First-principles data

* clean (111) surface of copper, surface Cu atom (bonded to 9 Cu, and to C of the adsorbate; 0.2 Å above the adsorbate-free surface's top heavy atom) beside the adsorbed product of the step Cu(acac)2 → Cu(acac)* + acac*, θ = 1.14 nm⁻²: r2SCAN+rVV10 (remark: the product may have lower forms) shortest bond length Cu-Cu 2.50 Å, longest bond length Cu-Cu 2.63 Å, bond length Cu-C (to the adsorbate) 2.25 Å